First-principles data

Within DFT-r2SCAN, CaPd3Al5 intermetallic [No. 63] is found to have a mean Bader basin volume (Ca) of 15.6 Å³, a mean Bader basin volume (Pd) of 33.5 Å³ and a mean Bader basin volume (Al) of 9.8 Å³.
Within DFT-r2SCAN, Sc12Co6Ga intermetallic [No. 204] is found to have a mean Bader basin volume (Sc) of 13.8 Å³, a mean Bader basin volume (Co) of 23.8 Å³ and a mean Bader basin volume (Ga) of 37.8 Å³.